Compound & Space group & Case & Theory & Remark & Result \\
\hline
TlGeSbBr$_{6}$ & #149 & (11$\bar{2}$0) slab, thickness t = 7.1 Å & HSE06 & - & VBM depth below vacuum 6.66 eV \\
Ba$_{2}$AlTe$_{4}$ & #11 & neutral Ba-site vacancy (V$_{Ba}$) (8-fold site), 28-atom simulation cell, with respect to the elemental phases & HSE06 & doubtful: it includes the strain energy of another functional's geometry & defect formation energy 5.98 eV \\
B$_{6}$C & #166 & Ga dopant on a C site (Ga$_{C}$), doped with 25% gallium & PBEsol & doubtful: the average over energy may be far from the value at the Fermi level itself, and can even change the other way & mean density of states in a window of roughly ±0.4 eV centred on E$_{F}$ 0.146 states/eV per atom \\
In6N5As & P31m & neutral As-on-In antisite (site 1 of 3), 36-atom cell & HSE06 & - & theoretical E$_{LUMO}$ − E$_{HOMO}$ 0.000 eV \\